At the r2SCAN+rVV10 with HSE06 band edges level, Os(0001) (P6_3/mmc) on a Ca4Bi2O(001) (I4/mmm) substrate (remark: this method failed a lab check: a barrier's change between two metals on one substrate) shows a φBn of 0.215 eV and a φBp of 0.708 eV.

According to r²SCAN, O in Cu at 550 K has a free energy of solute segregation to grain boundaries of -0.853 eV, a minimum segregation energy of -1.21 eV and a volume change per dissolved impurity atom of 11.5 Å3.

According to r2SCAN+rVV10, HfH2(101) (I4/mmm) grown on AlN(11-20) (P6_3mc) (remark: this method failed a lab check: work of separation) has an ideal work of separation of 1.68 J/m^2.

At the r2SCAN+rVV10 level, P4/mmm Sr2Nb5O9(001) on Fddd TiSi2(010) shows an ideal work of separation of 1.34 J/m^2, a shortest interatomic distance across the interface of 2.07 angstrom and a Φ(Sr2Nb5O9) − Φ(TiSi2) of -1.53 eV.

At the r2SCAN+rVV10 level, P4mm BaTiO3(110) on I-42d CuInSe2(110) shows an ideal work of separation of 1.05 J/m^2, a shortest interatomic distance across the interface of 2.25 angstrom and an interface dipole of -1.30 eV.

At the r2SCAN+rVV10 level, ZrSe2(0001) (P-3m1) grown on InGaN2(010) (Pmc2_1) [wurtzite (10-10)] shows an ideal work of separation of 0.596 J/m^2, a shortest interatomic distance across the interface of 2.73 angstrom and an interface dipole of 0.390 eV.

At the r2SCAN+rVV10 level, Au(100) (Fm-3m) grown on SnSe(010) (Cmcm) shows a shortest interatomic distance across the interface of 2.69 angstrom and an interface dipole of 1.03 eV.

At the r²SCAN level, the (1 0 0) surface of barium niobium oxide Ba2Nb5O9 (space group P4/mmm, No. 123) shows a surface energy per unit area of 1.33 J/m^2.